DFT results

In4GeBi2S (I-42m) was studied in PET-MAD-S 1.6 (machine-learned potential), where its formation enthalpy equals -0.1 eV per atom.
ScIn3AlN5 (R3m) was studied in r2SCAN+D3(BJ), where its formation enthalpy equals -0.7 eV per atom.
Within PET-OMAD-S (machine-learned potential), Ca3PtAl3Sn2 (P-62m) is found to have a formation enthalpy of -0.7 eV per atom.
Sr3Ti2SnO9 (P-3m1) was studied in DFT-PBEsol, where its formation enthalpy equals -2.9 eV per atom.
Within DFT-PBEsol, TaPt (P4/mmm) is found to have a formation enthalpy of -0.7 eV per atom.
Within DFT-PBEsol, ZrTiN2O (C2/m) is found to have a formation enthalpy of -2.1 eV per atom.
Cd5OTe4 (I-4m2) was studied in DFT (LDA) (remark: doubtful: it includes the strain energy of another functional's geometry), where its formation enthalpy equals -0.4 eV per atom.
Within PET-OMat-S (machine-learned potential), AgLiTe (Pnma) is found to have a formation enthalpy of -0.5 eV per atom.
Cu2In3 (P-3m1) was studied in PET-OMAD-S (machine-learned potential), where its formation enthalpy equals 0.0 eV per atom.
Within DFT (LDA), Cs2K2OBr2 (I4/mmm) (remark: doubtful: it includes the strain energy of another functional's geometry) is found to have a formation enthalpy of -1.7 eV per atom.
Within DFT-HSE06, K2TiH6 (P-62m) is found to have a formation enthalpy of -0.3 eV per atom.
Pt2AgZn (P4/mmm) was studied in PET-OMat-S (machine-learned potential), where its formation enthalpy equals -0.3 eV per atom.